DFT results

Q: What does r2SCAN+rVV10//rev-vdW-DF2 give for the reaction Ru(C6H6)(chd)* → Ru(C6H6)* + chd* on Ru(0001) precovered with 1.3 chd per nm² (1.59 nm² cell, chd: 1,3-cyclohexadiene) (remark: the same calculation in rev-vdW-DF2 missed its lab check on clean surfaces' barriers; the search may have missed a lower arrangement of the layer; the clean surface's value is doubtful; only an estimate, as no saddle converged; it binds differently on the clean surface)?
A: The energy of the transition state less that on the clean surface, both relative to the gas is 2.76 eV.

Task: estimate the r2SCAN+rVV10//rev-vdW-DF2 result for the surface reaction MoCl5_ads → MoCl4_ads + Cl_ads on Mo(110) with 10.7 × 10¹⁴ cm⁻² of preadsorbed H (1.12 nm² cell) (remark: the same calculation in rev-vdW-DF2 missed its lab check on clean surfaces' barriers; the saddle has no imaginary mode on a rigid slab; the layer rearranges into a higher form than its reference, and a lower one may exist; the clean surface's value is doubtful).
Answer: energy of the transition state less that on the clean surface, both relative to the gas 1.68 eV